First-principles data

Within RPBE, B11 TiAg(1 0 0) (5.7 Å thick film) (remark: doubtful: it includes the strain energy of another functional's geometry) is found to have a specific surface energy of 1.48 J/m^2.